DFT results

Compound	Space group	Case	experiment	Method	Calculated bandgap energy [eV]
Mg2ZrPbO6	No. 146	+2% biaxial strain in the (0001) plane	-	HSE06	3.78
Nb2MoS2Se4	No. 156	-1.2% uniaxial strain along [11-20]	-	rev-vdW-DF2	0.00
C20F18N4	No. 2	-	-	HSE06+D3(BJ)	2.91
Sr2Pt4Ga3Al	No. 115	-1% uniaxial strain along [001]	-	PBEsol	0.00
yttrium trifluoride (YF3)	No. 59	-	-	HSE06	9.23
MgWN2	No. 194	-	-	r2SCAN	1.20
Cr3Si-type Mo3Pt	-	-	band gap = 0 eV (A15, a metal, no gap)	HSE03	0.00
YSc3Pd8Cu4	No. 71	-1.5% uniaxial strain along [001]	-	PBEsol	0.00